DFT results

DFT (PBEsol) gives MgLaAgAu (R3m) a room-temperature resistivity of 21 micro-ohm cm.